According to HSE06, the (10-10) surface of NaICl2 (P63/mmc) (3.8 Å film) has a calculated band gap of 3.15 eV.
According to HSE06, the (100) La$_{3}$Pd surface (Pnma) (3.6 Å film) has a calculated band gap of 0.00 eV.
At the HSE06 level, the (110) Y$_{3}$CuO$_{6}$ surface (P$\bar{1}$) (11.5 Å film) shows a calculated band gap of 2.27 eV.
According to HSE06, the (11$\bar{2}$0) ULa$_{2}$O$_{6}$ surface (P$\bar{3}$m1) (3.9 Å film) has a calculated band gap of 3.87 eV.